Computed values

When the transition state of the gas-phase ligand exchange Ga(CH3)3 + SiH3N(CH3)2 → Ga(N(CH3)2)(CH3)2 + SiH3CH3 (reaction path with spin multiplicity 1) is calculated with ωB97X-D3(BJ), the r_Si–C (forming bond) is 2.14 Å and the Mayer bond order between the bond-forming Si and C atoms is 0.71. We ran ωB97X-D3(BJ) on gaseous Si(nPr)F3⁺ (doublet, cation of: trifluoro(propyl)silane) and found that its distance from central Si to ligand C is 1.999 Å, its distance from central Si to ligand F is 1.553 Å, its min ∠C-Si-F is 103 °, its maximum C-Si-F angle is 106 ° and its ∠F–Si–F is 114 °. When the transition state of the gas-phase ligand exchange Pt(CH3)2(cod) + Si2H6 → PtH(CH3)(cod) + CH3SiH2SiH3 (singlet path, step 2 of 2; cod: 1,5-cyclooctadiene) is calculated with ωB97X-D3(BJ), the Si–C distance (bond formed in the reaction) is 2.06 Å and the bond order (Mayer) of the Si–C bond formed on going from reactants to products is 0.79. We ran ωB97X-D3(BJ) on the transition state of the gas-phase ligand exchange Al(CH3CH(CH3)O)(CH3)2 + Si2H6 → AlH(CH3CH(CH3)O)(CH3) + CH3SiH2SiH3 (reaction path with spin multiplicity 1) and found that its r_Si–C (forming bond) is 2.22 Å and its Mayer bond order between the bond-forming Si and C atoms is 0.56. We ran B3LYP-D4/C-PCM on the first transition state in the aqueous cleavage of the Si-C bond of SiF3-CH3 (a cluster model of a low-k organosilicate) by OH⁻ (no further explicit waters, etchant at 1 mol/L, associative path; at this point: Si-O forms) and found that its internuclear distance of the scissile Si–C bond to the leaving group is 1.820 Å, its imag. freq. (abs. value) is 116 1/cm, its length of the partially formed Si-O bond is 3.093 Å and its ∠(forming bond, bond to LG) is 81 °. We ran B3LYP-D4/C-PCM on the first transition state in the aqueous cleavage of the Si-C bond of Si(OH)3-CH2SiH3 (a cluster model of SiC or SiCO) by OH⁻ (6 further explicit waters, etchant at 1 mol/L, associative path; at this point: Si-O forms) and found that its internuclear distance of the scissile Si–C bond to the leaving group is 1.861 Å, its imag. freq. (abs. value) is 189 1/cm, its length of the partially formed Si-O bond is 2.371 Å and its ∠(forming bond, bond to LG) is 84 °. We ran B3LYP-D4/C-PCM on the second transition state in the aqueous cleavage of the Si-C bond of Si(OH)3-CH2SiH3 (a cluster model of SiC or SiCO) by two HF (3 further explicit waters, etchant at 1 mol/L, its parts already together, associative path; at this point: Si-C breaks and H transfer) and found that its internuclear distance of the scissile Si–C bond to the leaving group is 2.130 Å and its imag. freq. (abs. value) is 1190 1/cm. When gaseous Si(nPr)(OMe) (name: methoxo(propyl)silicon) is calculated with ωB97X-D3(BJ), the distance from central Si to ligand C is 1.894 Å, the Si–O distance is 1.656 Å and the bond angle ∠(C–Si–O) is 99 °. We ran ωB97X-D3(BJ) on the Al(C2H5)3 + SiH2Cl2 → Al(C2H5)2Cl + SiH2ClCH2CH3 TS (ligand exchange, gas phase) (reaction path with spin multiplicity 1) and found that its r_Si–C (forming bond) is 2.13 Å and its Mayer bond order between the bond-forming Si and C atoms is 0.64. We ran ωB97X-D3(BJ) on gaseous SiMe2I (name: iododimethylsilicon) and found that its distance from central Si to ligand C is 1.874 Å, its Si–I distance is 2.437 Å, its ∠C–Si–C is 111 ° and its bond angle ∠(C–Si–I) is 108 °. When gaseous SiMe(NEt2)⁺ (doublet, cation of: (diethylamido)(methyl)silicon) is calculated with ωB97X-D3(BJ), the distance from central Si to ligand C is 1.855 Å, the Si–N distance is 1.649 Å and the bond angle ∠(C–Si–N) is 119 °. We ran PBE0-D3(BJ) on gaseous [SiMe2]2 and found that its Si-C bond distance, center to ligand is 1.875 Å, its partial charge on the central Si from IAO population analysis is 0.49 e, its net atomic charge of the central silicon atom by Bader partitioning is 1.91 e and its separation of the two central atoms is 2.141 Å. When the intermediate in the aqueous cleavage of the Si-C bond of Si(OSiH3)3-CH3 (a cluster model of a low-k organosilicate) by OH⁻ with N(CH3)4⁺ (3 further explicit waters, etchant at 1 mol/L, its parts already together, associative path; at this point: adduct) is calculated with B3LYP-D4/C-PCM, the internuclear distance of the scissile Si–C bond to the leaving group is 1.878 Å. We ran B3LYP-D4/C-PCM on the second intermediate in the aqueous cleavage of the Si-C bond of SiF3-CH(SiH3)2 (a cluster model of SiC or SiCO) by HF2⁻ (3 further explicit waters, etchant at 1 mol/L, associative path; at this point: adduct) and found that its internuclear distance of the scissile Si–C bond to the leaving group is 1.946 Å. We ran ωB97X-D3(BJ) on the SiH(CH3)3 + BH3 → SiH2(CH3)2 + BH2CH3 TS (ligand exchange, gas phase) (reaction path with spin multiplicity 1) and found that its interatomic distance R(Si-C) of the cleaving bond is 1.99 Å, its Si-C Mayer bond order (breaking bond) is 0.75, its interatomic distance R(B-H) of the cleaving bond is 1.21 Å, its B-H Mayer bond order (breaking bond) is 0.74, its r_Si–H (forming bond) is 2.01 Å and its Mayer bond order between the bond-forming Si and H atoms is 0.18. We ran B3LYP-D4/C-PCM on the second transition state in the aqueous cleavage of the Si-C bond of Si(OH)F2-CH3 (a cluster model of a low-k organosilicate) by water (3 further explicit waters, in pure water, associative path; at this point: Si-C breaks and 2 H transfers) and found that its internuclear distance of the scissile Si–C bond to the leaving group is 2.050 Å and its imag. freq. (abs. value) is 1254 1/cm. We ran B3LYP-D4/C-PCM on the fourth transition state in the aqueous cleavage of the Si-C bond of Si(OH)F2-CH2SiH3 (a cluster model of SiC or SiCO) by HF2⁻ (3 further explicit waters, etchant at 1 mol/L, associative path; at this point: Si-C breaks and H transfer) and found that its internuclear distance of the scissile Si–C bond to the leaving group is 2.181 Å and its imag. freq. (abs. value) is 1474 1/cm. When the intermediate in the aqueous oxidation of the Si-C bond of Si(OH)3-CH3 (a cluster model of a low-k organosilicate) by H2SO5 (3 further explicit waters, etchant at 1 mol/L, its parts already together, multistep oxidation; at this point: adduct) is calculated with B3LYP-D4/C-PCM, the internuclear distance of the scissile Si–C bond to the leaving group is 1.863 Å. When the second transition state in the aqueous cleavage of the Si-C bond of Si(OH)3-CH3 (a cluster model of a low-k organosilicate) by HF with H3O⁺ (3 further explicit waters, etchant at 1 mol/L, its parts already together, associative path; at this point: Si-C breaks and 2 H transfers) is calculated with B3LYP-D4/C-PCM, the internuclear distance of the scissile Si–C bond to the leaving group is 2.042 Å and the imag. freq. (abs. value) is 1261 1/cm. When the gas-phase silyl-transfer TS leading from the reactants AlH(CH3)2 and Si2H6 to the products AlH(SiH3)(CH3) and SiH3CH3 (reaction path with spin multiplicity 1) is calculated with ωB97X-D3(BJ), the r_Si–C (forming bond) is 2.18 Å and the Mayer bond order between the bond-forming Si and C atoms is 0.58. We ran ωB97X-D3(BJ) on gaseous SiEt2Cl2⁻ (doublet, anion of: dichlorodiethylsilane) (remark: the ion is at best metastable) and found that its distance from central Si to ligand C is 1.896 Å, its distance from central Si to ligand Cl is 2.327 Å, its ∠C–Si–C is 108 °, its bond angle ∠(C–Si–Cl) is 96 ° and its ∠Cl–Si–Cl is 159 °. We ran ωB97X-D3(BJ) on an intermediate of the gas-phase reaction RuCp2 + SiF(OSiH3)3 → RuCpF + Si(OSiH3)3(cyclo[CHCHCHCHCH]) (singlet, with both the old and the new bonds; second reactant: a molecular model of a fluoride; surface modeled: silica) and found that its Si–C distance (bond formed in the reaction) is 1.91 Å and its bond order (Mayer) of the Si–C bond formed on going from reactants to products is 0.91. When the gas-phase insertion Si(CH3)3(N(CH3)2) + SiH2 → CH3N(CH3)Si(CH3)2SiH2CH3 is calculated with ωB97X-D3(BJ), the r(Si···C) in the product (cleaved bond) is 3.47 Å, the Mayer bond order (MBO) of the cleaved Si–C bond in the product is 0.00, the Si-Si distance (new bond in the product) is 2.33 Å, the Si-Si Mayer bond order (new bond in the product) is 0.93, the interatomic distance R(Si-C) of the newly created bond in the product is 1.88 Å and the Mayer bond order of the product's new silicon–carbon bond is 1.11. When the first transition state in the aqueous cleavage of the Si-C bond of Si(OH)3-CH2SiH3 (a cluster model of SiC or SiCO) by F⁻ with NH4⁺ (3 further explicit waters, etchant at 1 mol/L, its parts already together, associative path; at this point: Si-F forms) is calculated with B3LYP-D4/C-PCM, the internuclear distance of the scissile Si–C bond to the leaving group is 1.856 Å, the imag. freq. (abs. value) is 159 1/cm, the length of the partially formed Si-F bond is 2.308 Å and the ∠(forming bond, bond to LG) is 85 °. When the first transition state in the aqueous cleavage of the Si-C bond of Si(OSiH3)2(OH)-CH3 (a cluster model of a low-k organosilicate) by HF (3 further explicit waters, etchant at 1 mol/L, associative path; at this point: Si-F forms and 2 H transfers) is calculated with B3LYP-D4/C-PCM, the internuclear distance of the scissile Si–C bond to the leaving group is 1.864 Å, the imag. freq. (abs. value) is 503 1/cm, the length of the partially formed Si-F bond is 1.983 Å and the ∠(forming bond, bond to LG) is 86 °. When the second intermediate in the aqueous cleavage of the Si-C bond of SiF3-CH3 (a cluster model of a low-k organosilicate) by HF2⁻ (2 further explicit waters, etchant at 1 mol/L, associative path; at this point: adduct) is calculated with B3LYP-D4/C-PCM, the internuclear distance of the scissile Si–C bond to the leaving group is 1.910 Å. When the second transition state in the aqueous cleavage of the Si-C bond of SiF3-CH3 (a cluster model of a low-k organosilicate) by OH⁻ (3 further explicit waters, etchant at 1 mol/L, associative path; at this point: Si-O forms, Si-C breaks and H transfer) is calculated with B3LYP-D4/C-PCM, the internuclear distance of the scissile Si–C bond to the leaving group is 2.204 Å, the imag. freq. (abs. value) is 1490 1/cm, the length of the partially formed Si-O bond is 1.860 Å and the ∠(forming bond, bond to LG) is 78 °. We ran PBE0-D3(BJ) on gaseous Si(CH2tBu)Cl3 and found that its Si-C bond distance, center to ligand is 1.855 Å, its Si-Cl bond distance, center to ligand is 2.045 Å, its partial charge on the central Si from IAO population analysis is 1.14 e and its net atomic charge of the central silicon atom by Bader partitioning is 2.89 e. When the first transition state in the aqueous cleavage of the Si-C bond of Si(OH)3-CH2NH2 (a cluster model of a low-k film, as made or after a plasma) by HF (3 further explicit waters, etchant at 1 mol/L, associative path; at this point: Si-F forms) is calculated with B3LYP-D4/C-PCM, the internuclear distance of the scissile Si–C bond to the leaving group is 1.891 Å, the imag. freq. (abs. value) is 168 1/cm, the length of the partially formed Si-F bond is 2.262 Å and the ∠(forming bond, bond to LG) is 84 °. When gaseous SiEt⁻ (triplet, anion of: ethylsilicon) is calculated with ωB97X-D3(BJ), the distance from central Si to ligand C is 1.970 Å. When the gas-phase formation of SiH(CH3)2(OCH3) and CH4 from SiH(CH3)3 and CH3OH by protonolysis is calculated with ωB97X-D3(BJ), the length of the reacting Si–C bond in the first reactant is 1.87 Å, the Mayer bond order (MBO) of the reactive Si–C bond in the first reactant is 1.11, the Hirshfeld partial charge on the Si atom of the first reactant is 0.36 e, the reacting H-O bond distance in reactant 2 is 0.96 Å and the MBO(H–O) for the reacting bond in the second reactant is 0.98. We ran ωB97X-D3(BJ) on gaseous Si(iPr)4 (name: tetraisopropylsilane) and found that its distance from central Si to ligand C is 1.898 Å, its smallest ∠(C–Si–C) is 107 ° and its widest angle at silicon between two Si–C bonds is 114 °.